Simulation summary

formula, system, functional, remark, "absolute IR intensity A per cell (E ∥ surface, both directions summed) [km/mol]"
otherwise hydrogen-covered silicon (111) face, "band of the Si-H stretch of SiH bonded to three Si (3 modes per cell) at the reacting site after the step SiH2Cl2(g) → SiHCl2* + H* (at two neighbouring top atoms (bare Si and bare Si)), cell area 1.2 nm²", PBEsol, "not checked against measurements; the product may have lower forms; rough, from few k-points", 2.5